First-principles data

[rev-vdW-DF2] Rh(C₂H₄)Cl₂(ads) → RhCl₂(ads) + C₂H₄(ads) on Rh(111): breaking Rh-C bond distance at the TS = 2.27 Å, imaginary frequency of the transition state (magnitude, rigid slab) = 121 cm^-1, net adsorbate charge at the transition state from Bader analysis = -0.54 e, ZPVE correction to the forward barrier height = -0.07 eV